First-principles data

| crystal | case | theory | remark | diffusion barrier of the F_CuV_Cu pair along [-101] [eV] | diffusion barrier of the F_CuV_Cu pair along [1-21] [eV] | interstitial F migration energy along [-101] [eV] | interstitial F migration energy along [1-21] [eV] |
|---|---|---|---|---|---|---|---|
| F diffusion along the coincidence interface between Cu (111) and Ru (0001) | CSL-type match of 13:12 surface cells, in-plane rotation 16.1°, Ru strain -2.7% and -2.7% | GGA-PBEsol | the same calculation in r2SCAN missed its lab check; an idealized interface | 1.27 | 1.27 | 0.61 | 0.61 |